Simulation summary

With DD-PBE0 on HSE06 geometries, we obtain for Al on Sn's site next to a vacancy of O in rutile SnO2 in P42/mnm (charge +2, spin 1/2, about Cs symmetry, nucleus: Sn with 6 O at 2.02 to 2.24 Å, 2.24 Å from the atom with the most spin) (remark: the isotropic part lacks core polarization) an isotropic ¹¹⁹Sn hyperfine coupling constant A_iso of 98.8 MHz and an A_dip(¹¹⁹Sn) (A∥ = A_iso + 2A_dip) of 5.82 MHz.